First-principles data

## Nb2WTiO8 [Cmmm], (010) surface, 6.9 Å film
r²SCAN+rVV10 results
electron work function: 4.10 eV

## MgNbPt2(1 1 0) surface [P4/mmm], slab thickness = 6.1 Å
optB88-vdW results
electron work function: 4.57 eV

## Zr2MnRh, thin film exposing the (110) face, thickness of about 11 Å, with substitution of the outermost Mn by Fe
EV93 results
electron work function: 3.60 eV

## Li2InSbSe4(1 0 0) surface [I-4m2], slab thickness = 11.1 Å
GGA-PBEsol results
electron work function: 4.75 eV

## ordered Hf0.5Ti0.5NbO4(1 0 0) surface [Imm2], slab thickness = 10.1 Å
HSE results
remark: doubtful: a label or description may not fit the structure that was computed
electron work function: 3.82 eV

## PtPd5Cu6 [Cmmm], (010) surface, 12.6 Å film
r²SCAN results
electron work function: 5.04 eV

## HfAgZn, thin film exposing the (100) face, thickness t ≈ 8 Å (ordered-cell indices)
GGA-PBEsol results
electron work function: 3.92 eV

## CrCu8(0 0 1) surface [I4/mmm], slab thickness = 7.3 Å
r²SCAN results
electron work function: 4.45 eV